rev-vdW-DF2 run on CHCHO adsorbed on Cu(111) finished: shortest bond from adsorbate C to surface Cu = 2.03 Å, shortest bond from adsorbate O to surface Cu = 1.98 Å, longest C-H bond length within the adsorbate = 1.11 Å, C-C bond length within the adsorbate = 1.42 Å, C-O bond length within the adsorbate = 1.28 Å
r2SCAN+rVV10 run on SiMe4 adsorbed on bare Cu2O(111), coverage 0.81 per nm², intact finished: shortest bond from adsorbate C to surface Cu = 2.19 Å, shortest bond from adsorbate H to surface Cu = 1.90 Å, largest change in Si-C bond length on adsorption = 0.027 Å, largest change in C-H bond length on adsorption = 0.024 Å